Computed values

An O atom (bonded to 1 In, 1 Ga and 1 Zn; to 2 In, 1 Ga and 1 Zn without the defect; 1.80 Å from the defect) at interstitial H (charge -1; as a hydroxyl; nearest metals Ga at 2.4 Å, In at 2.5 Å, Ga at 2.5 Å, Zn at 2.6 Å and Zn at 2.6 Å) in amorphous In-Ga-Zn oxide (In:Ga:Zn = 5:1:6) was studied in LAK on r2SCAN geometries (remark: such values missed their lab check; a learned potential made the glass; it may ionize in a larger cell; metals trap two of the electrons, and in HSE06 such forms are almost never as stable as charge +1; includes a lasting rearrangement of the glass), where its ¹⁷O C_Q equals 3.19 MHz.

gaseous TaHF4 (name: tetrafluorohydridotantalum) was studied in G0W0@ωB97X-D3(BJ)//ωB97X-D3(BJ) (remark: not checked against measurements), where its vertical ionization energy from occupied level 7 (counted from the HOMO, degenerate levels as one) equals 17.3 eV, its vertical ionization energy from occupied level 8 (counted from the HOMO, degenerate levels as one) equals 17.6 eV, its vertical ionization energy from occupied level 9 (counted from the HOMO, degenerate levels as one) equals 17.7 eV, its vertical ionization energy from occupied level 10 (counted from the HOMO, degenerate levels as one) equals 18.1 eV, its vertical ionization energy from occupied level 11 (counted from the HOMO, degenerate levels as one) equals 36.3 eV and its vertical ionization energy from occupied level 12 (counted from the HOMO, degenerate levels as one) equals 37.3 eV.